compound  case  theory  remark  IP [eV]
ZrAsBr  2D form, 2L, parallel, top-layer As over bottom-layer Br  r2SCAN  doubtful  4.80
cadmium(II) fluoride  2D form  LDA  -  9.18
platinum diselenide  2D form, parallel bilayer, Se-on-Se stacking  LDA  -  5.55
Sb2Se2Te  2D form, 2L, parallel, top-layer Se over bottom-layer Te  r2SCAN  doubtful  4.54
WSeTe  2D form, 2L, parallel, top-layer Te over bottom-layer Se  vdW-DF-C09  doubtful  5.51
Ge2SbBiSe5  2D form, 2L, θ = 180°, Se atop Sb  rev-vdW-DF2  doubtful  5.27
BiSbSe2Te  2D form, parallel bilayer, Se-on-Se stacking  LDA  doubtful  5.56
indium monotelluride  2D form, two monolayers stacked with a 180° twist, tellurium over hollow sites  HSE06  -  5.40
Sb2SeTe2  2D form, 2L, parallel, top-layer Te over bottom-layer Sb  HSE06@PBE  doubtful  5.37
hafnium diselenide  2D form  LDA  -  5.56
MoTe2  sheet, two layers, turned 180°, Te over Te  PBE  -  4.82
Bi2Se2Te  sheet  HSE06@PBE  -  6.20
zirconium(IV) sulfide  2D form  LDA  -  6.55
bismuth(III) sulfide  2D form, bilayer, one layer rotated by 180°, S directly above S  LDA  -  6.44
LuTlPI  2D form, 2L, θ = 180°, Tl atop Lu  vdW-DF-cx  doubtful  5.33
molybdenum disulphide  2D form, bilayer, 0° twist, S at the hollow site  rev-vdW-DF2  doubtful  5.55